Simulation summary

La2PtSi3 (Imm2) | DFT-PBEsol | bulk modulus B: 105 GPa
Be2ZnSe2Te (I-4m2) | PET-OMat-S (machine-learned potential) | bulk modulus B: 60 GPa
AgCdHgGaTe4 (I-4) | PET-OMAD-S (machine-learned potential) | bulk modulus B: 44 GPa
SrFeRhP2 (I-4m2) | DFT-HSE06 | bulk modulus B: 100 GPa